Computed values

gas-phase dissociative electron attachment e⁻ + Hf(OMe)4(NHMe2) → Hf(OMe)4⁻ + HNMe2
functional: r2SCAN-D4//ωB97X-D3(BJ)
remark: not checked against measurements
thermodynamic threshold (T = 0 K): 1.37 eV

hexagonal tantalum diboride, averaged over orientations, single crystal with fully diffuse surfaces
functional: r2SCAN + a Boltzmann size-effect model
remark: not checked against measurements; its bulk resistivity comes from a calculation that missed its lab check
ρ(295 K) of a square wire, w = h = 5 nm: 23.1 μΩ·cm
ρ(295 K) of a square wire, w = h = 10 nm: 17.1 μΩ·cm
ρ(295 K) of a square wire, w = h = 20 nm: 14.2 μΩ·cm
ρ(295 K) of a square wire, w = h = 50 nm: 12.5 μΩ·cm

monoclinic hafnium oxide (space group No. 14), Ir_i, net spin 1 μB at charge 0 and 0 μB at charge -1, in a metastable form at charge 0
functional: DD-r2SCAN
remark: one charge is never the lowest (negative U); the host also self-traps holes; such barriers missed their lab check, and real ones can be far lower
non-radiative hole-capture barrier by Marcus theory, starting from charge state -1: 1.74 eV

amorphous SiO2 with 4.1 OH per nm², carrying the product of O-H* + Mo(PhEt)2 → O-Mo(PhEt)(PhEt·H)*, H2 adsorbed, 1.45 nm² cell
functional: r2SCAN+rVV10
remark: not checked against measurements; one patch of a glass that a learned potential made; the precursor's own reaction is doubtful; the slab has a lower form
energy of molecular adsorption, with negative values meaning bound: -0.08 eV

amorphous InGaZnO4 (cooled at 3 K/ps), Ga atom (neighbours O at 1.79, 1.85, 1.89 and 1.92 Å; nearest metal Zn at 2.82 Å; 4.07 Å from the defect) at an O vacancy holding one H (charge 0; as H on metal; the missing O was bonded to 1 In, 1 Ga and 1 Zn; nearest metals Zn at 1.7 Å, In at 2.0 Å, Ga at 2.4 Å, Ga at 3.4 Å and Ga at 3.6 Å)
functional: HSE06 on r2SCAN geometries
remark: not checked against measurements; a learned potential made the glass; this method's Ga and In couplings were 30 to 70% too small in two measured radicals; the isotropic part lacks core polarization; this form is never the stable one in HSE06
isotropic component of the ⁶⁹Ga hyperfine coupling tensor: 42.3 MHz
gallium-69 principal hyperfine value of least magnitude: 40.2 MHz
principal ⁶⁹Ga hyperfine coupling constant of intermediate magnitude: 40.5 MHz
⁶⁹Ga hyperfine coupling Azz (largest-magnitude principal value): 46.2 MHz

ZrAu3 (space group No. 59), with the a axis shorter than b
functional: RPBE + Boltzmann transport
remark: the same calculation in r2SCAN missed its lab check
ρph along the a axis at 295 K: 35.7 μΩ·cm
ρph along the b axis at 295 K: 21.3 μΩ·cm
ρc(295 K), phonon-limited: 46.0 μΩ·cm
orientationally averaged phonon-limited resistivity at 295 K: 31.0 μΩ·cm

amorphous HfSiO4, one He atom
functional: PBE0-D3(BJ) on r2SCAN+rVV10 geometries
remark: not checked against measurements; a learned potential made the glass
median permeation activation energy EP (5 cells, maximum along the most favorable pathway through the glass, measured from the free gas): 0.50 eV
migration barrier from the lowest-energy site to the highest saddle point on the most favorable path through the glass, median across 5 simulation cells: 0.53 eV

isolated neutral Na–Pt diatomic system, lowest electronic state found, relative to the separate atoms
functional: scalar-relativistic r2SCAN
remark: not checked against measurements; lacks spin-orbit coupling, which matters here
two-body interaction energy at 1.5 Å separation: 9.155 eV
two-body interaction energy at 1.6 Å separation: 5.357 eV
two-body interaction energy at 1.8 Å separation: 1.277 eV
two-body interaction energy at 2 Å separation: -0.732 eV
two-body interaction energy at 2.2 Å separation: -1.902 eV

HCl adsorbed on fluorinated bixbyite In2O3(111), with 10.1 F per nm², coverage 0.56 per nm², intact
functional: r2SCAN+rVV10
remark: one of several forms of this termination; at best metastable, as a reacted form is lower in r2SCAN+rVV10
energy cost of deforming the surface to its adsorbed geometry: 0.08 eV
ΔE_def of the adsorbate: 0.01 eV
interaction energy (E_int) of the distorted fragments, adsorbate and surface: -0.56 eV
nonlocal dispersion contribution to the adsorption energy: -0.15 eV
change in zero-point vibrational energy on adsorption: 0.06 eV
ω_max of the adsorbate (harmonic): 2743 cm⁻¹

amorphous In-Ga-Zn oxide (In:Ga:Zn = 2:1:1), O atom (neighbours Ga at 1.81 Å (which has 4 O), Zn at 1.93 Å (4 O), In at 2.12 Å (6 O)), defect-free, quenched sample 4, rearranged to a lower form, 1 eV broadening, energy scale calibrated to ZnO's measured peak
functional: r2SCAN with a full core hole
remark: not checked against measurements; a learned potential made the glass
oxygen K-edge photoabsorption cross section at peak 1 of 2: 1.04 Mb
O K-edge XAS peak cross-section (peak 2 of 2): 0.40 Mb

aqueous [VOF3(H2O)]⁻, distorted trigonal bipyramidal, doublet
functional: B3LYP-D4/C-PCM with no outer waters
largest harmonic wavenumber: 3818 cm⁻¹

reaction TaBr5(g) + Si2Cl6(g) + 11/2 H2(g) → TaSi2(s) + 5 HBr(g) + 6 HCl(g)
functional: RPBE//rev-vdW-DF2
remark: this method missed its lab check, putting depositions too far uphill
reaction energy without zero-point or thermal corrections: 6.37 eV
Gibbs reaction energy at 200 °C, all gases at 1 bar each: 3.77 eV
Gibbs reaction energy at 300 °C, all gases at 1 bar each: 3.25 eV
Gibbs reaction energy at 400 °C, all gases at 1 bar each: 2.73 eV

pristine molybdenum (110) substrate, N atom (bonded to 2 C and Ta, and to Mo of the surface; one of 3 alike) of intact adsorbed Ta(NMe2)5, coverage 0.89 per nm²
functional: r2SCAN ΔSCF on r2SCAN+rVV10 geometries
remark: not checked against measurements; partly dissociated, with a bond stretched by over 18%; at best metastable, as a reacted form is lower
core-level N 1s binding-energy shift (relative to N bonded to 2 C and Ta in gaseous Ta(NMe2)5, 1.45, 1.45 and 2.04 Å from its heavy neighbours, after adding the adsorbate-free surface's work function): 0.37 eV
initial-state part of the N 1s shift (relative to N bonded to 2 C and Ta in gaseous Ta(NMe2)5, 1.45, 1.45 and 2.04 Å from its heavy neighbours, after adding the adsorbate-free surface's work function): 2.47 eV
final-state (screening) part of the N 1s shift (relative to N bonded to 2 C and Ta in gaseous Ta(NMe2)5, 1.45, 1.45 and 2.04 Å from its heavy neighbours, after adding the adsorbate-free surface's work function): -2.10 eV

MoO2Cl2 adsorbate on a tetragonal MoSi2(112) slab with Si termination and a pre-existing Cl adlayer of 4.8 atoms nm⁻², 1.24 nm² cell
functional: rev-vdW-DF2
remark: the surface itself rearranges; the layer rearranges into a higher form than its reference, and a lower one may exist
longest molybdenum-oxygen bond length in the adsorbate: 2.35 Å

atomic I adsorbed on N-terminated ε-TaN(10-11)
functional: r2SCAN+rVV10//rev-vdW-DF2
remark: the same calculation in rev-vdW-DF2 missed its lab check on binding energies
Gibbs free energy change on adsorption (harmonic) at 200 °C and 10 Pa: -2.99 eV
Gibbs free energy change on adsorption (harmonic) at 300 °C and 10 Pa: -2.79 eV
Gibbs free energy change on adsorption (harmonic) at 400 °C and 10 Pa: -2.58 eV

polar orthorhombic (Pca2_1) Hf0.5Zr0.5O2, La on 3.12% of cation sites, Ga on 3.12% of cation sites, compensating O vacancies on 1.56% of O sites, stress-free, one quasi-random Hf15Zr15LaGaO63 cell, uniform polarization reversal with oxygen crossing the cation planes, through Pbcm
functional: HSE06 on r2SCAN+rVV10 geometries
remark: not checked against measurements
ferroelectric switching energy barrier: 164.5 meV per formula unit

Nb (niobium) (space group No. 229), P on Nb's site at the top of the slip by 1/2[1-11] on (110)
functional: RPBE on r2SCAN geometries
remark: not checked against measurements
ΔE_seg (site adjacent to the fault plane, nearest position, negative = segregation favored): -0.470 eV

bare Co(0001), C atom (in C7H10Pt; bonded to H and 2 C; one of 2 alike) of reacted Pt(MeCp)Me3 (split into C7H10Pt (on Co) and 2 × CH3 (on Co)), coverage 1.19 per nm²
functional: RPBE ΔSCF on r2SCAN+rVV10 geometries
remark: not checked against measurements; other products may be lower
core-level C 1s binding-energy shift (relative to C bonded to H, 2 C and Pt in gaseous Pt(MeCp)Me3, 1.42, 1.43 and 2.33 Å from its heavy neighbours, after adding the adsorbate-free surface's work function): -1.47 eV

gas-phase proton-transfer reaction AlF3 + HI → AlF2I + HF
functional: transition-state theory with Eckart tunneling on CCSD(T)//ωB97X-D3(BJ)
remark: the same calculation in ωB97M-V missed its lab check on rates; overstated, as the saddle lies below the reactants; its basis overbinds saddles with such heavy atoms, so the barrier is probably too low
log10 rate constant (cm3 molecule-1 s-1, 100 °C, high-P limit): -14.3
log10 rate constant (cm3 molecule-1 s-1, 200 °C, high-P limit): -13.4
log10 rate constant (cm3 molecule-1 s-1, 300 °C, high-P limit): -13.1
log10 rate constant (cm3 molecule-1 s-1, 400 °C, high-P limit): -12.9

amorphous indium zinc oxide (In:Zn = 1:2 in atomic ratio) with interstitial fluorine, at a site where it rests at charge -1 as a fluoride ion, with F bonded to Zn at 2.13 Å, Zn at 2.14 Å, In at 2.49 Å, Fermi level at the conduction band minimum, against ½F2
functional: HSE06 (relaxed in HSE06)
remark: a learned potential made the glass; not checked against measurements; one site in one model
E_form, charge state -1: -3.30 eV

CH2(ads) → CH(ads) + H(ads) on TiSi(210) (Si termination, b < c < a setting)
functional: harmonic transition-state theory on rev-vdW-DF2
remark: this method missed its lab check on barriers
decadic logarithm of the forward rate coefficient in s⁻¹ at 200 °C: 4.2
decadic logarithm of the forward rate coefficient in s⁻¹ at 300 °C: 5.8
decadic logarithm of the forward rate coefficient in s⁻¹ at 400 °C: 6.9
300 °C reverse rate constant per site at unit coverages, log10(k/s⁻¹): 7.6

Lu in place of Ga at the 180° domain wall on (21-30) in wurtzite GaN, an IDB* with a kink every 2½ cells, whose step moves those kinks, charge 0, one defect per 87 Å² of wall
functional: LDA on r2SCAN+rVV10 geometries
remark: not checked against measurements
energy barrier for the DW to step through the point defect, easy direction of motion: 0.891 eV
Eb (wall step through the defect, harder direction): 0.901 eV
ΔE_barrier for the DW to pass the defect, overall, easier direction: 1.259 eV
Ea for domain-wall motion past the defect (overall, hard direction): 1.321 eV
DW migration barrier, defect-free, same wall area: 1.146 eV

single CO2 molecule on freestanding monolayer h-BN with a pore formed by removing one N atom and its three neighbors and replacing the 6 edge atoms with O
functional: RPBE-D3(0) on r2SCAN+rVV10 geometries
remark: r2SCAN+rVV10 missed its lab check on the few such cases measured
physical adsorption energy (negative = energetically favorable): -0.190 eV
E_ads at the in-pore minimum (free-gas reference, negative if exothermic): 0.403 eV

Si30C10O55H30 supercell representing OSG (SiCOH) with 1 terminal methyl per 3 Si, reaction Si-CH3 + H2 → Si-H + CH4 of one molecule with one Si-CH3 bond, at one 1.84 Å bond picked for a low transition state, with the attacked Si bonded to 3 O and 1 C, and the leaving C to 3 H and 1 Si at angles of 109°, 110° and 115° to the bond, before the molecule comes
functional: r2SCAN+rVV10
remark: the glass is a bond-switching model
partial charge of the attacked silicon from Bader analysis: 3.15 e
partial charge (Bader) on the leaving C: -0.76 e